Computed values

When LiCoNiGe (#216) is calculated with HISS, the mean density of states in a window of roughly ±0.4 eV centred on EF is 0.291 states/eV per atom and the ΔE_mix vs. Fm-3m LiCo2Ge and Fm-3m LiNi2Ge is 7.353 meV per atom. We ran DFT-PBEsol on InAl2GaP2Bi2 (#38) and found that its mean density of states in a window of roughly ±0.4 eV centred on EF is 0.106 states/eV per atom, its polycrystalline shear modulus in the Voigt-Reuss-Hill approximation is 26.01 GPa, its E_VRH is 67.46 GPa, its maximum zone-centre vibrational frequency of the computational cell is 371.3 cm^-1, its ΔE_mix vs. Amm2 InGa3P2Bi2 and Amm2 InAl3P2Bi2 is 1.969 meV per atom and its Poisson's ratio νH in the Hill approximation is 0.297. We ran DFT-PBEsol on Ta4ZrTi3Si4 (#12) (remark: doubtful: it relaxed to a cell whose proportions differ from the given one's by over 8%) and found that its mean density of states in a window of roughly ±0.4 eV centred on EF is 0.609 states/eV per atom, its polycrystalline shear modulus in the Voigt-Reuss-Hill approximation is 79.46 GPa, its E_VRH is 207.7 GPa, its maximum zone-centre vibrational frequency of the computational cell is 428.8 cm^-1, its ΔE_mix vs. I4/mmm TaTiSi and I4/mmm TaZrSi is 8.020 meV per atom and its Poisson's ratio νH in the Hill approximation is 0.307. When MoAlSb (#107) is calculated with DFT-r2SCAN, the mean density of states in a window of roughly ±0.4 eV centred on EF is 0.130 states/eV per atom. We ran BLYP on Ta2NbV3Mn6 (Cmmm) (+2% biaxial strain in the (010) plane) and found that its mean density of states in a window of roughly ±0.4 eV centred on EF is 0.547 states/eV per atom. When Co3Ge (#221) is calculated with DFT (LDA), the mean density of states in a window of roughly ±0.4 eV centred on EF is 1.492 states/eV per atom, the spin polarization near EF is -64.30 % and the largest local spin magnetic moment μ_spin is 1.048 μB. We ran MS0 on Ni5PdB6 (#8) and found that its mean density of states in a window of roughly ±0.4 eV centred on EF is 0.243 states/eV per atom. When zinc germanium arsenide (#5) is calculated with vdW-DF-cx, the mean density of states in a window of roughly ±0.4 eV centred on EF is 0.098 states/eV per atom.